Simulation summary

According to ωB97X-D3(BJ), the protolytic elimination of HCl from Nb(CH3)3Cl2 + HI to form Nb(CH3)3ClI in the gas phase has a Nb–Cl interatomic distance for the bond that reacts in the first reactant of 2.32 Å, a Nb–Cl Mayer bond order in the first reactant (reacting bond) of 1.15, a Hirshfeld charge q_Nb in reactant 1 of 0.79 e, a H–I bond length (reacting bond, second reactant) of 1.61 Å and a MBO of the reacting H–I bond in reactant 2 of 0.99.